First-principles data

Calculations on cubic SnIn3Pd4 (Im-3m) with r2SCAN yield a g(E_F) of 0.27 per eV per atom.

Calculations on monoclinic SbAs2P (Pm) with r2SCAN+rVV10 yield a g(E_F) of 0.096 per eV per atom.